crystal, space group, case, theory, remark, result
diamond cubic silicon, -, "Ga_Si-Sn_Si associate, charge 0, spin 1/2, about C3v symmetry, nucleus: Si with 4 Si at 2.35 to 2.36 Å, 5.94 Å from the atom with the most spin, mean of 3 alike", PBEsol on HSE06 geometries, probably depends on the cell's size, net spin on the atom (in its Voronoi cell) 0.011 electrons
N(CH3)2 transfer from adsorbed WO(N(CH3)2) to the W(110) surface (leaving adsorbed WO), -, -, harmonic transition-state theory on optB88-vdW//rev-vdW-DF2, the same calculation in rev-vdW-DF2 missed its lab check on barriers, "log10 of the forward rate constant in s⁻¹ (200 °C) 0.7; log10 of the forward rate constant in s⁻¹ (300 °C) 2.9; log10 of the forward rate constant in s⁻¹ (400 °C) 4.4; log10 of the backward rate constant in s⁻¹ (300 °C, per site at unit coverages) 9.8"
palladium silicide(10-11) surface, No. 189, outer planes as cut: Pd/Pd/Pd/Pd at depths of 0.0/0.5/0.8/1.1 Å, r2SCAN+rVV10//rev-vdW-DF2, not checked against measurements, surface energy (at mid-range chemical potentials) 2.39 J/m²
B1-phase GaN with Li occupying 2.08% and Zr occupying 4.17% of cation sites, -, "fully relaxed Ga45Zr2LiN48 supercell, one special quasi-random structure", LDA, not checked against measurements, lattice constant a 4.205 Å
substitutional V at the W site in freestanding monolayer 2H-WS2 under 4% biaxial tensile strain, -, -, HSE06, -, highest stable charge 0.00 e; lowest stable charge -1 e
gas-phase reaction SiH3(nBu) → SiH3 + nBu, -, -, r2SCAN-D4//PBE0-D3(BJ), -, bond dissociation enthalpy at 298 K 323.1 kJ/mol
a-Si:H with 10 at.% H (H12Si108 model), -, "reaction Si-Si + NH3 → Si-NH2 + H-Si of one molecule with one Si-Si bond, at one representative 2.37 Å bond, attacked Si coordinated to 4 Si, leaving Si coordinated to 4 Si at 90°, 96° and 116° to that bond", r2SCAN on r2SCAN+rVV10 geometries, "barely checked against measurements; a learned potential made the glass; other bonds change too; probably about 0.2 eV too low, to judge by coupled cluster on molecules; the highest of 2 saddles; includes the molecule's move from another atom, where it may react more easily", activation barrier (from the molecule's lowest state beside the bond) 0.81 eV
rutile tin dioxide, -, "V_O-mediated F_O diffusion, path: the lowest for long-range travel, charge +3", PBEsol, the pair may not be bound; not checked against measurements, migration barrier 1.36 eV
zirconium diboride, No. 191, "AlB2-type, (11-22)[-1-123] shear, other stress components relaxed", r2SCAN, -, "shortest Zr-B distance (among the unstrained crystal's neighbours, at the highest stress) 2.56 Å; longest Zr-B distance (among the unstrained crystal's neighbours, at the highest stress) 2.85 Å; shortest B-B distance (among the unstrained crystal's neighbours, at the highest stress) 1.72 Å; longest B-B distance (among the unstrained crystal's neighbours, at the highest stress) 1.75 Å"
reaction Rh(acac)(cod)(g) + 53/2 N2O(g) → Rh(s) + 13 CO2(g) + 7 H2(g) + 53/2 N2(g) + 5/2 H2O(g), -, "acac: acetylacetonate, cod: 1,5-cyclooctadiene", RPBE//rev-vdW-DF2, "this method missed its lab check, putting depositions too far uphill", electronic reaction energy -62.44 eV; reaction free energy with each gas at 1 bar (200 °C) -79.69 eV; reaction free energy with each gas at 1 bar (300 °C) -82.75 eV; reaction free energy with each gas at 1 bar (400 °C) -85.88 eV
gaseous MoCl4(NCMe)2⁺, -, "doublet, cation of: bis(acetonitrile)tetrachloromolybdenum", ωB97X-D3(BJ), -, shortest Mo-Cl distance (center to ligand) 2.211 Å; longest Mo-Cl distance (center to ligand) 2.230 Å; Mo-N distance (center to ligand) 2.225 Å; smallest Cl-Mo-Cl angle 94 degrees; largest Cl-Mo-Cl angle 154 degrees; smallest Cl-Mo-N angle 81 degrees
hexagonal lanthanum oxide, No. 164, "Zr_La center, lowest-energy configuration for each charge state", HSE06, not checked against measurements, "lowest principal value of the elastic dipole (positive if it expands the crystal) (charge -1, Fermi level at the valence band top) -3.9 eV; middle principal value of the elastic dipole (positive if it expands the crystal) (charge -1, Fermi level at the valence band top) 0.9 eV; highest principal value of the elastic dipole (positive if it expands the crystal) (charge -1, Fermi level at the valence band top) 2.2 eV"